Computed values

Compound & System & Functional & Remark & Mean distance from P to 4 As neighbours (for the defect's P, 64-site cell, one k-point) [Å] & Net spin moment [μB] \\
\hline
zinc-blende gallium arsenide & P at the Ga position, q = +1, point group T$_d$ & r2SCAN & the cell may be too small & 2.446 & 1 \\